Within DFT-HSE06, TaSBr in F-43m is found to have a calculated minimum vertical gap between the valence and conduction bands of 1.21 eV. MgNi2(PO4)2 in C2/c was studied in DFT-HSE06, where its calculated minimum vertical gap between the valence and conduction bands equals 4.78 eV. Within DFT-HSE06, BaCa2Ti2H14 in I4/mmm is found to have a calculated minimum vertical gap between the valence and conduction bands of 3.30 eV and a calculated Eg (with SOC) of 2.30 eV. Zn2SnGeP4 in I-4 was studied in DFT-HSE06, where its calculated minimum vertical gap between the valence and conduction bands equals 2.02 eV, its calculated Eg (with SOC) equals 1.85 eV and its calculated Eg^dir (with SOC) equals 1.98 eV. Pu2NSCl2 in Pmc2_1 was studied in DFT-HSE06, where its calculated minimum vertical gap between the valence and conduction bands equals 1.15 eV. ordered Hg0.25Zn0.75Te in Pmn2_1 was studied in DFT-HSE06, where its calculated minimum vertical gap between the valence and conduction bands equals 1.65 eV, its calculated Eg (with SOC) equals 1.35 eV and its calculated Eg^dir (with SOC) equals 1.35 eV. Within DFT-r2SCAN, ordered Sr2Ge0.5Si0.5 in R-3m is found to have a calculated minimum vertical gap between the valence and conduction bands of 0.54 eV. C5H4CuN2O4 in P2_1/c was studied in DFT-HSE06, where its calculated minimum vertical gap between the valence and conduction bands equals 3.83 eV. Within DFT-HSE06, Tl2Rh2USe6 in C2/m is found to have a calculated minimum vertical gap between the valence and conduction bands of 1.12 eV. Within GW (G₀W₀@r2SCAN), Sr(OH)2 in Pnma is found to have a calculated minimum vertical gap between the valence and conduction bands of 7.49 eV, a quasiparticle residue at the top of the valence band of 0.79, a quasiparticle weight at the conduction band minimum of 0.87, a calculated Eg (with SOC) of 7.33 eV and a calculated Eg^dir (with SOC) of 7.48 eV. Cs2PbBr2Cl4 in I4/mmm was studied in DFT-HSE06, where its calculated minimum vertical gap between the valence and conduction bands equals 1.76 eV, its calculated Eg (with SOC) equals 1.69 eV and its calculated Eg^dir (with SOC) equals 1.69 eV. Cs6Fe2O5 in Cm was studied in DFT-HSE06, where its calculated minimum vertical gap between the valence and conduction bands equals 3.01 eV. Within r2SCAN+rVV10, KLiYCl5 in C2/c is found to have a calculated minimum vertical gap between the valence and conduction bands of 5.34 eV. Cs3TbAc2Se6 in C2/m was studied in DFT-HSE06 (remark: 4f levels left out), where its calculated minimum vertical gap between the valence and conduction bands equals 3.20 eV, its calculated Eg (with SOC) equals 2.82 eV and its calculated Eg^dir (with SOC) equals 3.07 eV. Within DFT-HSE06, Ca2PbMgTe4 in P2/m is found to have a calculated minimum vertical gap between the valence and conduction bands of 2.64 eV, a calculated Eg (with SOC) of 2.00 eV and a calculated Eg^dir (with SOC) of 2.14 eV. Within r2SCAN+U+rVV10, Cs2HgWCl6 in R-3m is found to have a calculated minimum vertical gap between the valence and conduction bands of 1.59 eV and a calculated Eg (with SOC) of 1.62 eV.